Computed values

formula	case	functional	remark	initial-state O 1s binding-energy shift (relative to its element's mean in the defect-free film) [eV]	initial-state O 1s binding-energy shift (relative to the same atom without the defect) [eV]
amorphous InGaZnO₄ quenched at 270 K/ps	O atom (bonded to 1 In, 1 Ga and 2 Zn; 3.72 Å from the defect) at an O vacancy holding two H (charge 0; as two H on metals; the missing O was bonded to 1 In, 1 Ga and 2 Zn; nearest metals Ga at 1.9 Å, Zn at 2.1 Å, Zn at 3.1 Å, In at 3.3 Å and In at 3.4 Å)	r²SCAN	not checked against measurements; a learned potential made the glass; includes a lasting rearrangement of the glass; with the core hole its sign may differ	-0.36	-0.39